Computed values

r2SCAN+rVV10 run on orthorhombic AuPdPtTe4 in Imma finished: palladium 4d occupation number per atom = 9.1, centroid of the occupied Pd 4d PDOS (E_F = 0) = -3.87 eV, platinum 5d occupation number per atom = 8.8, centroid of the occupied Pt 5d PDOS (E_F = 0) = -4.24 eV, gold 5d occupation number per atom = 9.7, centroid of the occupied Au 5d PDOS (E_F = 0) = -4.56 eV
r2SCAN meta-GGA run on Ba2Ag4Zn3Sn in P-4m2 finished: unscreened free-electron (Drude) plasma energy = 3.70 eV, smallest principal Drude plasma energy ħω_p = 2.82 eV, energy of the lowest-lying plasmon = 8.38 eV, plasmonic figure of merit −ε′/ε″ at 633 nm = 0.93, solar absorptance of an opaque sample = 30 %, luminous transmittance of a 10 nm thick film = 29 %
r2SCAN+U run on BaLaMn2O5 in P4/mmm finished: absolute value of the nuclear quadrupole coupling constant of lanthanum = 35.8 MHz, La NQR frequency ν_NQR (highest line) = 7.67 MHz, main component V_zz of the EFG tensor at Mn = -0.24 ×10²¹ V/m², (V_xx − V_yy)/V_zz at the Mn site = 0.00, absolute value of the nuclear quadrupole coupling constant of manganese = 1.92 MHz, Mn NQR frequency ν_NQR (highest line) = 0.577 MHz
r2SCAN with spin–orbit coupling run on C9H7N5 in P-1 finished: hole-band spin splitting = 0.00 meV, coefficient α of the SOC-induced valence-band spin splitting = 0.00 eV Å, spin splitting of the conduction band = 0.00 meV, coefficient α of the linear-in-k spin splitting in the conduction band = 0.00 eV Å
r2SCAN meta-GGA run on MgPd3Pt2 in P21/m finished: spectral reflectance R(λ) at 450 nm = 60 %, spectral reflectance R(λ) at 550 nm = 65 %, spectral reflectance R(λ) at 633 nm = 69 %, spectral reflectance R(λ) at 650 nm = 70 %
r2SCAN meta-GGA run on tetragonal Al2FeNiPt2Ti2 in P-4m2 finished: maximum spin moment within an atomic sphere = 2.14 Bohr magnetons
r2SCAN meta-GGA run on orthorhombic IrMn5V6 in Immm finished: bulk elastic modulus = 113 GPa
HSE06 hybrid DFT run on monoclinic Ag5GeO4 in P21/c finished: calculated lowest direct bandgap = 1.86 eV, calculated E_g^SOC = 1.67 eV
HSE06 hybrid DFT run on orthorhombic GaMg2N4P in Pmn21 finished: calculated lowest direct bandgap = 4.05 eV, calculated E_g^SOC = 4.05 eV
HSE06 hybrid DFT run on monoclinic CsEu2I5 in P21/c finished: calculated bandgap = 3.55 eV
r2SCAN meta-GGA run on omega-iron finished: formation energy from the elements = 0.14 eV/atom
r2SCAN meta-GGA run on monoclinic InK2LiMo3O12 in P21 finished: minimum molybdenum–oxygen bond distance d_min = 1.73 angstrom, minimum lithium–oxygen bond distance d_min = 2.00 angstrom, minimum indium–oxygen bond distance d_min = 2.13 angstrom, minimum potassium–oxygen bond distance d_min = 2.66 angstrom
r2SCAN meta-GGA run on orthorhombic GeHf3N in Cmcm finished: bulk elastic modulus = 181 GPa
r2SCAN meta-GGA run on Ca2Pd4GaGe3 in P-4m2 finished: density of states at the Fermi level = 0.47 per eV per atom
r2SCAN+rVV10 run on rhombohedral I6RbTl2Y in R3 finished: iodine 5p occupation number per atom = 5.4, centroid of the occupied I 5p PDOS (E_VBM = 0) = -1.41 eV
r2SCAN meta-GGA run on tetragonal Mg8Pd4Sr in I4/mmm finished: shear modulus G = 24.8 GPa, modulus of elasticity = 66.2 GPa, Poisson ratio (ν) = 0.33, ρ = 4.60 g/cm³, B = 66.4 GPa, universal elastic anisotropy (A_U) = 2.0